## Ni6Co2O9 (space group P-31m)
HSE06 results
net moment: 0.00 μB/atom

## Ca2GaO2(BO3) (space group Ima2)
r2SCAN results
net moment: 0.00 μB/atom